First-principles data

PBEsol+DMFT at 600 K predicts that MnNaS2 in C2/m, #12 (kelvin: 600) has a proportion of states on the magnetic ions at that gap's poorer edge of 38 %.
PBEsol+DMFT at 600 K gives RuCrSr2O6 in R-3, #148 (double counting: following, kelvin: 600) a proportion of states on the magnetic ions at that gap's poorer edge of 39 %.
PBEsol+DMFT at 600 K gives RuScNi2O6 in R3, #146 (double counting: following, kelvin: 600) a proportion of states on the magnetic ions at that gap's poorer edge of 37 %.
PBEsol+DMFT at 600 K gives MnCl3 in C2/m, #12 (double counting: following, kelvin: 600) a proportion of states on the magnetic ions at that gap's poorer edge of 44 %.
PBEsol+DMFT at 600 K gives MnRb2Cl5 in Cmcm, #63 (double counting: following, kelvin: 600) a proportion of states on the magnetic ions at that gap's poorer edge of 43 %.
PBEsol+DMFT at 600 K gives ilmenite-type MnZnO3 (double counting: following, kelvin: 600) a proportion of states on the magnetic ions at that gap's poorer edge of 52 %.
PBEsol+DMFT at 600 K predicts that FeLi2SbO6 in R3, #146 (double counting: following, kelvin: 600) has a proportion of states on the magnetic ions at that gap's poorer edge of 17 %.
PBEsol+DMFT at 600 K predicts that Sr4Fe4O11 in I4/mmm (double counting: following, kelvin: 600) has a proportion of states on the magnetic ions at that gap's poorer edge of 16 %.
PBEsol+DMFT at 600 K gives FeCoK2O4 in I-4, #82 (double counting: following, kelvin: 600) a proportion of states on the magnetic ions at that gap's poorer edge of 49 %.
PBEsol+DMFT at 600 K gives FeLi2O3 in C2/c, #15 (double counting: following, kelvin: 600) a proportion of states on the magnetic ions at that gap's poorer edge of 0.0 %.
PBEsol+DMFT at 600 K gives FeLiAs in P4/nmm, #129 (kelvin: 600) a proportion of states on the magnetic ions at that gap's poorer edge of 0.0 %.
PBEsol+DMFT at 600 K gives Li2CrO3 in C2/c (double counting: following, kelvin: 600) a proportion of states on the magnetic ions at that gap's poorer edge of 71 %.
PBEsol+DMFT at 600 K predicts that Cr2SiO4 in Fddd, #70 (double counting: following, kelvin: 600) has a proportion of states on the magnetic ions at that gap's poorer edge of 79 %.
PBEsol+DMFT at 600 K predicts that Cu2Ca3O4I2 in I4/mmm, #139 (double counting: following, kelvin: 600) has a proportion of states on the magnetic ions at that gap's poorer edge of 63 %.
PBEsol+DMFT at 600 K predicts that TcMnO3 in Pnma, #62 has a proportion of states on the magnetic ions at that gap's poorer edge of 70 %.
PBEsol+DMFT at 600 K predicts that Cr2La2As2O3 in I4/mmm, #139 (double counting: following, kelvin: 600) has a proportion of states on the magnetic ions at that gap's poorer edge of 0.0 %.
PBEsol+DMFT at 600 K gives RuCrCl6 in R-3, #148 (double counting: following, kelvin: 600) a proportion of states on the magnetic ions at that gap's poorer edge of 0.0 %.
PBEsol+DMFT at 600 K predicts that FeCl2 in P42/nmc, #137 (double counting: following, kelvin: 600) has a proportion of states on the magnetic ions at that gap's poorer edge of 87 %.
PBEsol+DMFT at 600 K gives Mn4La2Ba2O11 in I4/mmm, #139 (double counting: following, kelvin: 600) a proportion of states on the magnetic ions at that gap's poorer edge of 65 %.
PBEsol+DMFT at 600 K predicts that MnCoLi2O4 in P2/m, #10 (double counting: following, kelvin: 600) has a proportion of states on the magnetic ions at that gap's poorer edge of 5 %.
PBEsol+DMFT at 600 K gives Mn2O3 in R-3, #148 (double counting: following, kelvin: 600) a proportion of states on the magnetic ions at that gap's poorer edge of 43 %.
PBEsol+DMFT at 600 K predicts that AlMnO3 in P-1, #2 has a proportion of states on the magnetic ions at that gap's poorer edge of 59 %.
PBEsol+DMFT at 600 K gives LiNiFe4O8 in C2/m (double counting: following, kelvin: 600) a proportion of states on the magnetic ions at that gap's poorer edge of 0.0 %.
PBEsol+DMFT at 600 K predicts that Suzuki-type FeNa6Cl8 (double counting: following, kelvin: 600) has a proportion of states on the magnetic ions at that gap's poorer edge of 89 %.
PBEsol+DMFT at 600 K predicts that FeTiTaO6 in P42nm has a proportion of states on the magnetic ions at that gap's poorer edge of 2 %.
PBEsol+DMFT at 600 K predicts that RuMnLiBr6 in P312, #149 has a proportion of states on the magnetic ions at that gap's poorer edge of 77 %.
PBEsol+DMFT at 600 K predicts that Ni2LiO4 in Imma, #74 (double counting: following, kelvin: 600) has a proportion of states on the magnetic ions at that gap's poorer edge of 0.0 %.
PBEsol+DMFT at 600 K predicts that spinel Cr2CdSe4 in Fd-3m, #227 (double counting: following, kelvin: 600) has a proportion of states on the magnetic ions at that gap's poorer edge of 34 %.
PBEsol+DMFT at 600 K gives VNiO3 in P-1, #2 (double counting: following, kelvin: 600) a proportion of states on the magnetic ions at that gap's poorer edge of 81 %.
PBEsol+DMFT at 600 K gives ScNiLa2O6 in P21/c, #14 (double counting: following, kelvin: 600) a proportion of states on the magnetic ions at that gap's poorer edge of 45 %.
PBEsol+DMFT at 600 K gives FeO2 in Pa-3, #205 (double counting: following, kelvin: 600) a proportion of states on the magnetic ions at that gap's poorer edge of 0.0 %.
PBEsol+DMFT at 600 K predicts that NiMgLiTeO6 in P1, #1 (double counting: following, kelvin: 600) has a proportion of states on the magnetic ions at that gap's poorer edge of 47 %.